Calculated properties

HSE06 run on Al₃InAs₄ [P-43m], substitutional Ge impurity at the Al site (GeAl), an ordered alloy finished: distance between Ge and its nearest neighbor As in the +1 charge state = 2.46 Å, Ge off-site displacement, q = +1 = 0.00 Å, distance between Ge and its nearest neighbor As in the -1 charge state = 2.63 Å, Ge off-site displacement, q = -1 = 0.03 Å